DFT-r2SCAN predicts that a Ge dangling bond (backed by three Ge) with added F near the interface of nitrided GeO2 on Ge(001) (0.9 Å into the Ge from interface 1) (remark: one site in one model; the site was built around H, so may be tight; a lower structure may be missing; not checked against measurements) has an energy gained on binding F from an interstitial site 7.0 Å deep in the Ge (positive if bound), with E$_F$ at the Ge valence-band maximum of 1.52 eV, an E$_b$ (relative to F_i at 7.0 Å depth in Ge, E$_F$ = E$_V$ + E$_g$/2 of Ge, positive if bound) of 1.26 eV and an energy gained on trapping F from an interstitial site 7.0 Å deep in the Ge with E$_F$ at the bottom of the Ge conduction band of 1.00 eV.